Simulation summary

With DFT (r2SCAN), we obtain for H_i point defect near the interface of a-La2O3 on a-SiO2 (3.5 Å deep in the amorphous SiO2 measured from interface #2, number of bonds: 1 to O for charge +1 e, 1 to Si for charge -1 e) (remark: one site in one model; not converged with the cell's size; its depth differs with its charge; the same calculation in HSE06 missed its lab check) a defect effective U parameter centered on charge state 0 of -4.13 eV.

With rev-vdW-DF2, we obtain for the band of the skeletal bend at CH bonded to two C (the lower in wavenumber of 2 such; one mode per cell) at the reacting site after the step Si-H* + CoCp2 → Si-C5H5* + CoH(C5H5) on H–Si(100)(2×1) with one Si–H bond per dimer atom (cell area 1.2 nm²) (remark: not checked against measurements; the product may have lower forms) an IR band intensity per simulation cell (electric field along the surface normal) of 0.1 km/mol.

With HSE06 on r2SCAN+rVV10 geometries, we obtain for zinc blende Al0.67Sc0.33N with Zn on 4.17% of the cation sites and Hf on 4.17% of the cation sites (stress-free, one quasi-random Al28Sc16Hf2Zn2N48 cell) (remark: this method missed its lab check) a calculated E_gap (counting any defect levels) of 3.38 eV.

With DFT (PBEsol), we obtain for diffusion of H along the Σ11 (113)[1-10] symmetric tilt GB in fcc Ir (remark: the same calculation in r2SCAN missed its lab check) an activation energy for migration of interstitial H along [1-10] of 0.23 eV and an activation energy for migration of interstitial H along [33-2] of 0.63 eV.